Formula, Symmetry, Functional, Remark, Result
Bi6O8S, R-3, AM05, doubtful, hole mass (harmonic mean over directions) 1.662 m_e
Al3P2As, "P3m1, trigonal", GGA-PBEsol, -, hole mass (harmonic mean over directions) 0.310 m_e; shear modulus (Hill average) 43.94 GPa; Young's modulus (Hill average) 111.8 GPa; elastic constant C11 149.0 GPa; elastic constant C12 52.61 GPa